the gas-phase ligand exchange Ir(Me-amd)(CO)2 + BH3 → IrH(CO)2 + BH2N(C(CH3)(NCH3))(CH3), Me-amd: N,N'-dimethylacetamidinate | transition-state theory with Eckart tunneling on PBE0-D3(BJ)//ωB97X-D3(BJ) (remark: not checked against measurements; in ωB97M-V at 300 °C it's limited by the products' separation, so only an upper bound; overstated, as the saddle lies below the reactants; the pair may be trapped as a complex) | log10 of the high-pressure-limit rate constant (cm³ molecule⁻¹ s⁻¹) at 100 °C -10.3 | log10 of the high-pressure-limit rate constant (cm³ molecule⁻¹ s⁻¹) at 200 °C -9.7 | log10 of the high-pressure-limit rate constant (cm³ molecule⁻¹ s⁻¹) at 300 °C -9.4 | log10 of the high-pressure-limit rate constant (cm³ molecule⁻¹ s⁻¹) at 400 °C -9.2
gas-phase reaction MoF6 + SiH3NHSiH3 → Mo(N(SiH3)2)F5 + HF, second reactant: a molecular model of an imide bridge; surface modeled: silicon nitride | transition-state theory with Eckart tunneling on r2SCAN-D4//ωB97X-D3(BJ) (remark: not checked against measurements) | log10 of the high-pressure-limit rate constant (cm³ molecule⁻¹ s⁻¹) at 100 °C -27.0 | log10 of the high-pressure-limit rate constant (cm³ molecule⁻¹ s⁻¹) at 200 °C -24.6 | log10 of the high-pressure-limit rate constant (cm³ molecule⁻¹ s⁻¹) at 300 °C -23.0 | log10 of the high-pressure-limit rate constant (cm³ molecule⁻¹ s⁻¹) at 400 °C -21.8
gas-phase reaction Hf(CH3)2Cp2 + SiF(OH)(OSiH3)2 → Hf(OSiF(OSiH3)2)(CH3)2Cp + CpH, second reactant: a molecular model of a silanol beside a fluoride; surface modeled: silica | transition-state theory with Eckart tunneling on r2SCAN-D4//ωB97X-D3(BJ) (remark: not checked against measurements; part of the path wasn't followed, so the barrier may be higher) | log10 of the high-pressure-limit rate constant (cm³ molecule⁻¹ s⁻¹) at 100 °C -23.0 | log10 of the high-pressure-limit rate constant (cm³ molecule⁻¹ s⁻¹) at 200 °C -21.8 | log10 of the high-pressure-limit rate constant (cm³ molecule⁻¹ s⁻¹) at 300 °C -21.0 | log10 of the high-pressure-limit rate constant (cm³ molecule⁻¹ s⁻¹) at 400 °C -20.4
abstraction SiH₂Cl₂(g) + CF₃(g) → SiHCl₂(g) + CHF₃(g) | transition-state theory with Eckart tunneling on PBE0-D3(BJ)//ωB97X-D3(BJ) | log10 of the high-pressure-limit rate constant (cm³ molecule⁻¹ s⁻¹) at 100 °C -14.2 | log10 of the high-pressure-limit rate constant (cm³ molecule⁻¹ s⁻¹) at 200 °C -13.9 | log10 of the high-pressure-limit rate constant (cm³ molecule⁻¹ s⁻¹) at 300 °C -13.8 | log10 of the high-pressure-limit rate constant (cm³ molecule⁻¹ s⁻¹) at 400 °C -13.6
gas-phase silyl group transfer between Al(C₂H₅)₃ and Si₂H₆ producing Al(C₂H₅)₂(SiH₃) and SiH₃CH₂CH₃ | transition-state theory with Eckart tunneling on PW6B95-D3(BJ)//ωB97X-D3(BJ) (remark: not checked against measurements) | log10 of the high-pressure-limit rate constant (cm³ molecule⁻¹ s⁻¹) at 100 °C -30.0 | log10 of the high-pressure-limit rate constant (cm³ molecule⁻¹ s⁻¹) at 200 °C -26.9 | log10 of the high-pressure-limit rate constant (cm³ molecule⁻¹ s⁻¹) at 300 °C -24.8 | log10 of the high-pressure-limit rate constant (cm³ molecule⁻¹ s⁻¹) at 400 °C -23.3
gas-phase ligand exchange Si(CH3)3(N(CH3)2) + Si2H6 → SiH(CH3)3 + CH3N(CH3)SiH2SiH3 | transition-state theory with Eckart tunneling on r2SCAN-D4//ωB97X-D3(BJ) (remark: not checked against measurements) | log10 of the high-pressure-limit rate constant (cm³ molecule⁻¹ s⁻¹) at 100 °C -32.3 | log10 of the high-pressure-limit rate constant (cm³ molecule⁻¹ s⁻¹) at 200 °C -28.8 | log10 of the high-pressure-limit rate constant (cm³ molecule⁻¹ s⁻¹) at 300 °C -26.5 | log10 of the high-pressure-limit rate constant (cm³ molecule⁻¹ s⁻¹) at 400 °C -24.9
Rh(CH₂CHCH₂)(CO)₂ + HCl → RhH(CH₂CHCH₂)Cl(CO)₂ (gas phase, oxidative addition) | transition-state theory with Eckart tunneling on CCSD(T)//ωB97X-D3(BJ) (remark: the same calculation in ωB97M-V missed its lab check on rates; may be far slower at low pressure; its basis overbinds saddles with such heavy atoms, so the barrier is probably too low) | log10 of the high-pressure-limit rate constant (cm³ molecule⁻¹ s⁻¹) at 100 °C -21.1 | log10 of the high-pressure-limit rate constant (cm³ molecule⁻¹ s⁻¹) at 200 °C -19.4 | log10 of the high-pressure-limit rate constant (cm³ molecule⁻¹ s⁻¹) at 300 °C -18.3 | log10 of the high-pressure-limit rate constant (cm³ molecule⁻¹ s⁻¹) at 400 °C -17.5
the gas-phase reaction MoCl5 + SiF(OH)(OSiH3)2 → Mo(OSiF(OSiH3)2)Cl4 + HCl, second reactant: a molecular model of a silanol beside a fluoride; surface modeled: silica | transition-state theory with Eckart tunneling on PBE0-D3(BJ)//ωB97X-D3(BJ) (remark: not checked against measurements) | log10 of the high-pressure-limit rate constant (cm³ molecule⁻¹ s⁻¹) at 100 °C -17.8 | log10 of the high-pressure-limit rate constant (cm³ molecule⁻¹ s⁻¹) at 200 °C -17.7 | log10 of the high-pressure-limit rate constant (cm³ molecule⁻¹ s⁻¹) at 300 °C -17.6 | log10 of the high-pressure-limit rate constant (cm³ molecule⁻¹ s⁻¹) at 400 °C -17.5